Calculated properties

crystal & case & method & remark & participation of the named motion in the band [%] \\
\hline
α-cristobalite SiO2(101) with 4.9 single silanols per nm² & band of the bend of OH bonded to Si (mixed with the rock of CH3 bonded to C; antisymmetric N-C stretch of CH2 bonded to C and N; the higher in wavenumber of 2 such; one mode per cell) at the reacting site after the step O-SiMe3* + SiH2(NEt2)2 → O-SiH2(NEt2)* + SiMe3(NEt2) (earlier: SiMe3(NMe2) binds at O-H and loses NMe2 as HNMe2), 1.6 nm² cell & r2SCAN+rVV10 & the product may have lower forms & 29 \\